With optB88-vdW//r2SCAN+rVV10, we obtain for the reaction N-H* + MoOCl4 → N-MoOCl3* + HCl on NH2/H-terminated Si(100)-(2×1) (one of each per dimer, all NH2 on the same side of the dimer row) (supercell area of 1.18 nm²) (remark: not checked against measurements; the adsorbed by-product has given its proton to another atom) a reaction energy before product desorption, relative to the separated reactants of -1.65 eV and a gaseous product desorption energy of 1.18 eV. With r2SCAN+rVV10, we obtain for the reaction [C7H5O2]* + HfCl4 → Cl* + [C7H5O2]HfCl3 at a full inhibitor layer of benzoic acid (bound by PhCOOH + OH* → C7H5O2* + H2O; 3.4 per nm²), less one molecule per cell, on a-SiO2 slab with 4.1 surface OH per nm² (supercell area of 1.45 nm²) (remark: not checked against measurements; one patch of a glass that a learned potential made; the slab has a lower form) a reaction energy between isolated reactants and isolated products of 0.46 eV.